First-principles data

compound & case & functional & remark & result \\
\hline
gaseous InMe(tBu) & name: (tert-butyl)(methyl)indium & r2SCAN-D4//ωB97X-D3(BJ) & not checked against measurements & vertical IE 6.54 eV; adiabatic ionization potential 5.72 eV; vertical electron affinity (VEA) 0.88 eV; EA (adiabatic) 1.27 eV; VDE (anion) 1.44 eV \\
fluorinated wurtzite ZnO (10-10) surface with an F coverage of 11.9 nm⁻² & reaction Zn(CH3)* + F* → Zn vacancy + ZnF(CH3)(g) at a top Zn atom (originally bonded to 4 F and 1 O), A = 1.34 nm² per surface cell & HSE06-D3(BJ)//r2SCAN+rVV10 & not checked against measurements; the surface is metastable, as it has a lower form & etch product desorption energy 1.71 eV \\
gaseous LuBr & name: lutetium monobromide & ωB97M-V//ωB97X-D3(BJ) & not checked against measurements; includes a large, rough spin-orbit shift; more diffuse functions might bind the anion more & EA (adiabatic) 0.24 eV; VDE (anion) 0.24 eV \\
gaseous TiClBr & name: bromochlorotitanium & binary-encounter-Bethe (BEB) theory on Hartree-Fock orbitals with an ωB97M-V threshold & not checked against measurements; Hartree-Fock's electronic state may differ from DFT's & total electron ionization cross section at 70 eV 10.7 Å²; total electron ionization cross section at 100 eV 10.2 Å²; total electron ionization cross section at 200 eV 7.87 Å²; total electron ionization cross section at 500 eV 4.55 Å²; total electron ionization cross section at 1000 eV 2.74 Å² \\
parallel-stacked bilayer MoS2 in AbA BcB registry & in-plane lattice strained -2% along both axes, site letters run upward, cations lowercase and anions uppercase & LDA & not checked against measurements & van der Waals gap (distance between facing atomic planes) 2.931 angstrom; electrostatic potential jump from the vacuum below to the vacuum above -74.2 mV; ω_shear (rigid layers) 25.1 cm-1; ω_LBM (rigid layers) 36.5 cm-1; EVB(K) − E_(VB−1)(K) 81 meV; electrostatic potential offset Δφ of the upper layer relative to the lower (averaged over atomic positions) -70.6 mV \\
polar orthorhombic (Pca21) HfO2 with V on 12.5% of the cation sites and N on 6.25% of the anion sites & stress-free, one quasi-random Hf28V4O60N4 cell, uniform polarization reversal through the tetragonal structure & r2SCAN+rVV10 & this method missed its lab check; the tetragonal structure is distorted; real films switch at far lower fields & Ec,int from the path's maximum slope, forward direction 39.4 MV/cm; intrinsic Ec from the steepest slope of the path (backward) 20.7 MV/cm \\
substitutional Cu on the Si site at the Si-terminated CoSi2(111)/β-Si3N4(0001) coincidence interface & 1 solute per 0.49 nm², 4:1 surface unit cell match, twist angle 0°, Si3N4 strain -1.2% and -1.2% & GGA-PBEsol & the same calculation in r2SCAN missed its lab check; an idealized interface, with no sites tried inside the Si3N4; the fracture surfaces are metastable & Rice-Wang embrittlement energy per solute atom, signed negative for embrittlers and positive for cohesion enhancers, solute ending up on the CoSi2 fracture surface 0.32 eV \\
amorphous In-Ga-Zn oxide (In:Ga:Zn = 2:2:1) & In atom (neighbours O at 2.11, 2.12, 2.16, 2.19, 2.23 and 2.34 Å; nearest metal Ga at 3.03 Å), defect-free, quenched sample 7 & r²SCAN & not checked against measurements; a learned potential made the glass & In 1s XPS binding energy shift (initial-state approximation) referenced to the mean of all In sites in the defect-free film -0.18 eV \\